Calculated properties

the reaction CoCp(CO)2* → Co(cyclo[CCHCHCHCH])(CO)2* + H* on Si-terminated CoSi2(111) precovered with 1.3 Co(Cp) per nm², 1.49 nm² cell by optB88-vdW//rev-vdW-DF2 (remark: the same calculation in rev-vdW-DF2 missed its lab check on clean surfaces' barriers; an adsorbed state may be short-lived) => forward activation barrier from the adsorbed reactant 0.92 eV
metathesis reaction SiHCl$_3$ + AlI$_3$ → SiCl$_3$I + AlHI$_2$ in the gas phase by r2SCAN-D4//ωB97X-D3(BJ) (remark: not checked against measurements) => ΔH of reaction at 298 K 71.6 kJ/mol
electron-induced dipolar dissociation of gaseous SiBr$_2$I$_2$ into I⁻ and SiBr$_2$I⁺ by PBE0-D3(BJ)//ωB97X-D3(BJ) (remark: not checked against measurements) => thermodynamic threshold energy at 0 K 7.44 eV
Al(CH3)2Cp adsorbed on Al/Ni-terminated NiAl(110) by r2SCAN+rVV10//rev-vdW-DF2 (remark: the same calculation in rev-vdW-DF2 missed its lab check) => formation energy (against Al(CH3)2Cp(g)) -1.64 eV, formation energy w.r.t. Al(s) + CH$_4$(g) + H$_2$(g) 6.25 eV
amorphous HfO2, reaction Hf-O + H2O → Hf-OH + H-O of one molecule with one Hf-O bond, at one 2.48 Å bond picked as typical, with the attacked Hf bonded to 7 O, and the leaving O to 3 Hf at angles of 96° and 138° to the bond by rev-vdW-DF2 on r2SCAN+rVV10 geometries (remark: barely checked against measurements; a learned potential made the glass; other bonds change too; probably about 0.2 eV too low, to judge by coupled cluster on molecules; the search is unsure in glasses with a metal; includes a lasting rearrangement of the glass) => E$_{TS}$ (vs. free gas + empty glass) 2.95 eV
decomposition of adsorbed CH$_2$CCH to adsorbed CH$_2$C and adsorbed CH on the Ir(111) surface by harmonic transition-state theory on r2SCAN+rVV10//rev-vdW-DF2 (remark: the same calculation in rev-vdW-DF2 missed its lab check on barriers) => base-10 logarithm of the forward reaction rate constant in s⁻¹ at 200 °C 5.4, base-10 logarithm of the forward reaction rate constant in s⁻¹ at 300 °C 6.8, base-10 logarithm of the forward reaction rate constant in s⁻¹ at 400 °C 7.7, lg(k$_{rev}$/s⁻¹) at 300 °C, site-normalised, unit coverages -0.4
pristine Ru(0001), reaction Hf(MeCp)2Me(OMe) → C14H19HfO* + H* (by C-H scission; Hf(MeCp)2Me(OMe) = methoxo(methyl)bis(methylcyclopentadienyl)hafnium) at a full inhibitor layer of butylphosphonic acid (bound by BuPO3H2 → PC4H10O3* + ½ H2; 5.7 per nm²), less one molecule per cell,, 1.57 nm² surface unit cell by rev-vdW-DF2//r2SCAN+rVV10 (remark: not checked against measurements; a product has no bond to the surface, and might desorb; the reference layer relaxed to a lower form) => reaction energy from the separated reactants to the adsorbed products 0.64 eV
clean β-Si$_3$N$_4$(0001) surface, C atom (in C3H8Si; bonded to 3 H and Si; one of 2 alike) of reacted SiMe3Cl (split into C3H8Si (on N and Si), H (on N) and Cl (on Si)), 0.67 nm⁻² coverage by r2SCAN on r2SCAN+rVV10 geometries (remark: the surface is metastable, as it has a lower form; other products may be lower) => ground-state QTAIM charge of C -0.70 e, Bader charge on C in the core-hole state, including the charge of the hole -1.40 e, change in adsorbate Bader electron population from the ground state to the core-hole state (overestimates electron transfer) 0.17, highest minus lowest initial-state C 1s core-level shift (CLS) among like atoms 0.10 eV
amorphous indium gallium zinc oxide with an atomic ratio of In:Ga:Zn = 2:2:1, O atom (bonded to 2 In and 1 Ga; 3.73 Å from the defect) at interstitial H (charge +1; as a hydroxyl; nearest metals Ga at 2.3 Å, Ga at 2.5 Å, Zn at 2.6 Å, In at 2.7 Å and Zn at 3.2 Å) by LAK on r2SCAN geometries (remark: such values missed their lab check; a learned potential made the glass) => nuclear quadrupole coupling constant C_Q of ¹⁷O 3.19 MHz
free pair of neutral oxygen and calcium atoms, unrestricted formalism, lowest electronic state obtained by scalar-relativistic CCSD(T) (remark: unlike r2SCAN's) => net unpaired electron count at an internuclear distance of 0.125 Å 2, net unpaired electron count at an internuclear distance of 0.15 Å 2, net unpaired electron count at an internuclear distance of 0.2 Å 2, net unpaired electron count at an internuclear distance of 0.25 Å 2, net unpaired electron count at an internuclear distance of 0.3 Å 2, net unpaired electron count at an internuclear distance of 0.35 Å 2
Ni2Si (Pnma), Ni vacancy by PBEsol (remark: the same calculation in r2SCAN missed its lab check on diffusion in compounds) => migration energy along a 1.38 eV, total activation enthalpy of diffusion along [100], ΔH$_f$ + ΔH$_m$, at stoichiometry and 300 °C 2.28 eV, migration energy along the b axis 1.04 eV, activation energy Q for diffusion ∥ b, defect formation energy plus migration barrier, stoichiometric compound at 300 °C 1.93 eV, migration barrier along c 1.12 eV, E$_a$ of diffusion along [001], formation energy included, stoichiometric material at 300 °C 2.02 eV
rutile titania (P4$_2$/mnm), Al atom occupying a Ti lattice site (Al$_{Ti}$), charge 0, spin 1/2, about C1 symmetry, nucleus: O with 2 Ti at 1.92 to 1.94 Å and 1 Al at 1.94 Å, 2.7 Å from the atom with the most spin by HSE06 (remark: the sign means little, as η is near 1) => ¹⁷O C$_Q$ 1.93 MHz, quadrupole asymmetry parameter 0.99
loss of one I atom from adsorbed SiI$_3$OCH$_3$ to the surface, forming SiI$_2$OCH$_3$* and I*, on Si-terminated TaSi$_2$(10$\bar{1}$2) by optB88-vdW//rev-vdW-DF2 (remark: the same calculation in rev-vdW-DF2 missed its lab check) => forward activation barrier from the adsorbed reactant 0.21 eV, saddle-point energy with respect to the gaseous reactant -0.57 eV
an O vacancy near the interface of HfO2 on Si(001), 5.3 Å into the amorphous HfO2 from interface 1, the upper (001) face of Si against HfO2, at a site bonded to 3 Hf by HSE06 (remark: one site in one model) => M$_{tot}$ (spin) for charge state 0 0.00 μ_B, d(Hf–Hf), shortest across the vacancy in the 0 charge state 3.21 angstrom
α-Al2O3 (R-3c), interstitial Fe, charge +3, spin 1/2, about Ci symmetry, nucleus: Al with 6 O at 1.80 to 2.10 Å, 2.85 Å from the atom with the most spin, mean of 2 alike, the lower in isotropic coupling's size of 2 such by DD-PBE0 on HSE06 geometries => ²⁷Al C$_Q$ -3.02 MHz, net spin within the atom's Voronoi cell 0.001 electrons
free pair of neutral selenium and palladium atoms, lowest electronic state found, relative to the separated-atom limit by scalar-relativistic PBE0 (remark: not checked against measurements) => interaction energy at a separation of 0.3 Å 9597.1 eV, interaction energy at a separation of 0.4 Å 4525.2 eV, interaction energy at a separation of 0.45 Å 3235.3 eV, interaction energy at a separation of 0.5 Å 2299.0 eV, interaction energy at a separation of 0.6 Å 1246.6 eV, interaction energy at a separation of 0.7 Å 735.6 eV
amorphous InGaZnO4 of low density (5.53 g/cm³), O atom (bonded to 2 In and 1 Ga; to 3 In and 1 Ga without the defect; 1.74 Å from the defect) at interstitial H (charge -1; as a hydroxyl; nearest metals Zn at 2.4 Å, In at 2.5 Å, In at 2.5 Å, In at 2.6 Å and Ga at 2.9 Å) by r2SCAN (remark: not checked against measurements; a learned potential made the glass; it may ionize in a larger cell; metals trap two of the electrons, and in HSE06 such forms are almost never as stable as charge +1; without the cell's charged background, about 0.2 eV higher per unit of positive charge; with the core hole its sign may differ) => ΔE$_B$(O 1s, initial state) with respect to the pristine-film O average 0.37 eV, initial-state chemical shift of the O 1s XPS binding energy from the same atom's defect-free value -0.19 eV
one Ni atom filling a single Cu vacancy 3.5 Å beneath the Al-terminated (001) facet of CuAl$_2$ (θ) by rev-vdW-DF2 (remark: this method missed its lab check on pure metals) => substitution energy relative to bulk Cu and ferromagnetic bulk Ni -1.01 eV
amorphous In-Ga-Zn oxide (In:Ga:Zn = 1:2:1), Ga atom (bonded to 4 O at 1.85 to 1.87 Å), defect-free, quenched sample 4 by r2SCAN with semicore states (remark: such values missed their lab check; a learned potential made the glass) => nuclear quadrupole coupling constant C_Q of ⁷¹Ga 9.4 MHz
free pair of neutral rubidium and hafnium atoms, lowest electronic state found, relative to the separated-atom limit by scalar-relativistic CCSD(T) (remark: not checked against measurements; lacks spin-orbit coupling, which matters here) => interaction energy at a separation of 1.8 Å 11.06 eV, interaction energy at a separation of 2 Å 5.558 eV, interaction energy at a separation of 2.2 Å 2.900 eV, interaction energy at a separation of 2.4 Å 1.568 eV, interaction energy at a separation of 2.6 Å 0.850 eV, interaction energy at a separation of 2.8 Å 0.441 eV
aluminum nitride (AlN) (P6$_3$mc), Sb on N's site at the I2 stacking fault on (0001), charge state 0 by r2SCAN (remark: not checked against measurements) => segregation energy at the site closest to the fault plane (negative = bound) -0.426 eV, change in fault energy per 1% of sites, estimated for a dilute random solid solution 1.0 mJ/m²
bare RuAl(110), C atom (bonded to 3 C and Ru; one of 2 alike) of intact adsorbed tricarbonyl(2,3-dimethylbutadiene)ruthenium, coverage 1.00 per nm² by PBEsol ΔSCF on r2SCAN+rVV10 geometries (remark: not checked against measurements; at best metastable, as a reacted form is lower; a charge-transfer final state, so the main line may lie higher) => core-level C 1s binding-energy shift (relative to C bonded to 3 C and Ru in gaseous Ru(dmbd)(CO)3, after adding the adsorbate-free surface's work function) -1.58 eV
silicon (Si) (Fd$\bar{3}$m), ordered alloy with In on 1 of 16 Si sites, F$\bar{4}$3m Si$_{15}$In cell, zero net charge, (111)[11$\bar{2}$] shear deformation with all other strains free to relax by r2SCAN => relative volume change at 1.4% shear strain 0.0 %, relative volume change at 3.5% shear strain 0.0 %, relative volume change at 7% shear strain -0.1 %, relative volume change at 10.5% shear strain -0.3 %, relative volume change at 14% shear strain -0.6 %, relative volume change at 17.5% shear strain -1.0 %
wurtzite gallium(III) nitride, F-H pair (F$_{N}$–H$_{i}$), charge state +1 by r2SCAN => q$_{Bader}$(N) averaged over 3 atoms 3.2 Å from the defect center -1.60 e, net atomic charge from Bader analysis for one N atom 3.3 Å from the center of the defect -1.61 e, net atomic charge from Bader analysis for one N atom 3.4 Å from the center of the defect -1.60 e, q$_{Bader}$(N) averaged over 2 atoms 3.5 Å from the defect center -1.60 e, net atomic charge from Bader analysis for one Ga atom 3.5 Å from the center of the defect 1.63 e
amorphous indium gallium zinc oxide with an atomic ratio of In:Ga:Zn = 1:4:1, Ga atom (bonded to 4 O; 2.86 Å from the defect) at interstitial H (charge +1; as a hydroxyl; nearest metals Ga at 2.4 Å, Ga at 2.6 Å, In at 2.6 Å, Ga at 2.8 Å and Ga at 2.9 Å) by r2SCAN (remark: not checked against measurements; a learned potential made the glass; includes a lasting rearrangement of the glass; without the cell's charged background, about 0.2 eV higher per unit of positive charge; with the core hole its sign may differ) => ΔE$_B$(Ga 1s, initial state) with respect to the pristine-film Ga average -0.29 eV, initial-state chemical shift of the Ga 1s XPS binding energy from the same atom's defect-free value -0.01 eV
pristine Cu(100) surface, etch step Cl2(g) → 2 Cl (each on 4 Cu) (Cl2 breaking its Cl-Cl bond), surface unit cell of 1.01 nm² by r2SCAN+rVV10 (remark: not checked against measurements; no saddle was found) => activation barrier relative to the initial state 0.00 eV
Pd$_5$Ca (P6/mmm), relaxed using the r2SCAN functional by HSE06 + Boltzmann transport with a constant relaxation time (remark: the same calculation in r2SCAN missed its lab check on Hall coefficients for a constant mean free path; the mean Hall coefficient's sign depends on the scattering that is assumed) => ordinary low-field Hall coefficient R$_H$ for B ∥ a at 295 K (negative for electrons) -1.66 ×10⁻¹⁰ m³/C, low-field ordinary Hall coefficient R$_H$ at 295 K for B ∥ c 0.236 ×10⁻¹⁰ m³/C, direction-averaged initial slope dρ_H/dB of the ordinary Hall resistivity at 295 K (negative if electron-like) -1.03 ×10⁻¹⁰ m³/C
the gas-phase dissociative electron attachment e⁻ + AlCl(SH) → Al(SH)⁻ + Cl by PBE0-D3(BJ)//ωB97X-D3(BJ) (remark: not checked against measurements) => thermodynamic threshold energy at 0 K 2.99 eV
zinc-blende boron nitride, native B interstitial (B$_{i}$), charge +2, spin 1/2, about C3v symmetry, nucleus: B with 4 N at 1.53 to 1.60 Å, 2.33 Å from the atom with the most spin, mean of 3 alike by PBEsol on HSE06 geometries (remark: this charge is never the stable one) => ¹¹B isotropic HFCC 20.7 MHz, dipolar hyperfine coupling T of ¹¹B (A∥ = a$_{iso}$ + 2T) 2.49 MHz, ¹¹B nuclear quadrupole coupling eQV_zz/h 0.96 MHz, net spin within the atom's Voronoi cell 0.024 electrons
interstitial O in amorphous In-Ga-Zn oxide (In:Ga:Zn = 1:1:4), at a site where it rests at charge 0 as a peroxide ion, with O bonded to Zn at 2.00 Å, In at 2.23 Å, and O bonded to Zn at 1.97 Å, Zn at 1.98 Å, Fermi level at the conduction band minimum, against ½O2 by DD-PBE0 (remark: a learned potential made the glass; not checked against measurements, and a related check on crystals missed; one site in one model) => ΔE$_f$ (charge 0) 0.74 eV
nickel monosilicide (NiSi) (Pnma), Mg atom occupying a Si lattice site (Mg$_{Si}$) by PBEsol on r2SCAN geometries (remark: not checked against measurements) => Mg impurity formation energy, referenced to bulk Mg and bulk Si 0.84 eV
Ni$_2$CaSi$_2$ (I4/mmm) by RPBE (remark: not checked against measurements) => λ$_{ep}$ 0.323, a-axis transport EPC constant 0.369, λ$_{tr}$ along the c axis 0.324, logarithmically averaged phonon energy ħω_log 19.6 meV